Calculated properties

| crystal | space group | theory | shear modulus G [GPa] | Young's modulus of elasticity [GPa] |
|---|---|---|---|---|
| Be₂TiC₂ | P-3m1 | r2SCAN | 232 | 522 |
| kravtsovite (Ag₂PdS) | - | r2SCAN | 15.3 | 43.4 |